{"compound": "ilmenite-type zinc metastannate", "system": "Zn vacancy", "method": "r2SCAN with HSE06 band edges", "unpaired electron count at charge +4": 0.00, "unpaired electron count at charge +3": 1, "unpaired electron count at charge +2": 2, "unpaired electron count at charge -1": 1, "unpaired electron count at charge -2": 0.00}
{"compound": "Al2Ge2O7", "space_group": "C2/c, #15", "system": "Cl on the O site, 4e site (0, 0.67, 0.25)", "method": "r2SCAN with HSE06 band edges", "unpaired electron count at charge +1": 0.00, "unpaired electron count at charge 0": 1, "unpaired electron count at charge -1": 0.00}
{"compound": "Sr2Hf3O8", "space_group": "C2/m", "system": "Cl on O's site, site 4i at 0.4 0 0.54", "method": "r2SCAN with HSE06 band edges", "remark": "further charges may be stable", "unpaired electron count at charge +1": 0.00, "unpaired electron count at charge 0": 1}
{"compound": "ScAlCO", "space_group": "P63mc", "system": "C vacancy", "method": "r2SCAN with HSE06 band edges", "remark": "further charges may be stable", "unpaired electron count at charge +2": 0.00, "unpaired electron count at charge +1": 1}
{"compound": "SrSn(PO4)2", "space_group": "C2/c", "system": "Li on Sr's site", "method": "r2SCAN with HSE06 band edges", "remark": "further charges may be stable", "unpaired electron count at charge 0": 1, "unpaired electron count at charge -1": 0.00}
{"compound": "YCo3O6", "space_group": "C2/m", "system": "Co vacancy, site 2d at 0 0.5 0.5", "method": "r2SCAN with HSE06 band edges", "remark": "further charges may be stable", "unpaired electron count at charge 0": 3, "unpaired electron count at charge -1": 2, "unpaired electron count at charge -2": 1, "unpaired electron count at charge -3": 0.00}
{"compound": "cation-ordered rock-salt lithium orthoniobate", "system": "F on the O site, 24g site at (0.12, 0.12, 0.64)", "method": "r2SCAN with HSE06 band edges", "unpaired electron count at charge +1": 0.00, "unpaired electron count at charge 0": 1, "unpaired electron count at charge -1": 0.00}
{"compound": "As2CaZn2", "space_group": "P-3m1, #164", "system": "Zn on the Ca site", "method": "r2SCAN with HSE06 band edges", "unpaired electron count at charge 0": 0.00, "unpaired electron count at charge -1": 1}